Calculated properties

amorphous SiOCN containing 11 atomic percent hydrogen (modeled as Si40O40N18C10H14), reaction Si-N + H2O → Si-OH + H-N of one molecule with one Si-N bond, at one 1.76 Å bond picked as typical, with the attacked Si bonded to 2 O and 2 N, and the leaving N to 3 Si at angles of 119° and 124° to the bond, at the transition state / r2SCAN+rVV10 (remark: the glass is a bond-switching model) / Bader charge on the attacked Si atom: 3.18 e / net Bader charge on the departing N: -2.15 e / Bader charge on the O atom of the molecule: -1.41 e / Bader charge on the transferred H atom: 0.56 e
Ag impurity at the Σ5 (310)[001] symmetric tilt grain boundary in face-centered cubic Cu, Γ = 1/0.81 atoms/nm² / RPBE (remark: the same calculation in r2SCAN missed its lab check) / E_seg at the most favorable segregation site, relative to a substitutional site in bulk Cu (negative if bound): -0.66 eV
first transition state (TS1) along the pathway by which HF breaks the Si–O bond of Si(OH)2F-OSiH3 (a cluster representing SiO2) in water, 3 further explicit waters, etchant at 1 mol/L, associative path; at this point: Si-F forms and 2 H transfers / B3LYP-D4/C-PCM / Si-O bond distance (bond to the leaving group): 1.626 angstrom / imaginary frequency magnitude: 191 cm-1 / incipient Si–F bond length: 2.235 angstrom / entering group–reaction centre–leaving group angle: 84 deg
gas-phase dissociative electron attachment e⁻ + IrCp(C2H4) → Ir(C2H4)⁻ + Cp / CCSD(T)//ωB97X-D3(BJ) (remark: not checked against measurements; a ground state's spin is unsure) / thermochemical threshold at 0 K: 3.08 eV
WF3 + H channel of gas-phase WHF3 dissociation / ωB97M-V//ωB97X-D3(BJ) (remark: not checked against measurements; a ground state's spin is unsure) / dissociation energy at 0 K: 2.90 eV
InClBr + Cl channel of gas-phase InCl2Br dissociation / r2SCAN-D4//ωB97X-D3(BJ) (remark: not checked against measurements) / dissociation energy at 0 K: 3.59 eV
substrate-free Hf0.5Zr0.5O2 film with a thickness of 6 cation layers, cut parallel to the (010) plane of the polar Pca21 crystal, c as the polar axis, Hf layers alternating with Zr layers, each surface carrying 2 adsorbed NH3 per 27 Å² / r2SCAN+rVV10 (remark: not checked against measurements) / effective coordination number (ECoN) of cation layer 1, counted from the surface (average of the two surfaces): 6.6 / effective coordination number (ECoN) of cation layer 2, counted from the surface (average of the two surfaces): 6.8 / effective coordination number (ECoN) of cation layer 3, counted from the surface (average of the two surfaces): 6.8
β-Si3N4 (space group P63/m), vacancy of N next to interstitial H, charge -3, spin 1/2, on the N site with 3 Si at a mean 1.74 Å, about Cs symmetry, nucleus: Si with 4 N at 1.71 to 1.75 Å, 5.01 Å from the atom with the most spin, mean of 2 alike / HSE06 / Voronoi atomic spin population ρ: 0.015 electrons / N_s↑ − N_s↓ in the atom's PAW sphere: 0.006 electrons / integrated p spin density inside the atomic PAW sphere: 0.007 electrons / d contribution to the site's PAW-sphere spin magnetisation: 0.001 electrons